## 6-cation-layer unsupported (101) slab of anatase TiO2 (space group I41/amd), 2×1 cell, bare, doped with 2 Dy for Ti and 1 O vacancy per 39 Å² cell, dopants in the outermost cation layer
r2SCAN on r2SCAN+rVV10 geometries results
remark: the same calculation in r2SCAN+rVV10 missed its lab check
segregation energy of Dy from the film's middle, negative if favorable: -0.327 eV per Dy

## free-standing (101) slab of tetragonal (P42/nmc) Hf0.5Zr0.5O2 with 6 cation layers, indexed on a 3.6 × 3.6 × 5.2 Å cell, Hf and Zr in alternate planes, bare, doped with 2 Dy for Hf and 1 O vacancy per 45 Å² cell, dopants in the outermost cation layer
LDA on r2SCAN+rVV10 geometries results
remark: the same calculation in r2SCAN+rVV10 missed its lab check; the doped film is only metastable; the doped film is only metastable with the dopants in the middle; includes a rearrangement of a face with the dopants in the middle
segregation energy of Dy from the film's middle, negative if favorable: -0.550 eV per Dy